Computed values

optB88-vdW gives Fe6AlGe [P-6m2] (spins ferromagnetic) a magnetic moment per atom of 1.5 μ_B/atom.

vdW-DF2 gives orthorhombic Ti₂FeIr₂PdZnGa [I2₁2₁2₁] (uniaxial ε_[100] = +2.4%, ε_⊥ = 0) a magnetic moment per atom of 0.0 μ_B/atom.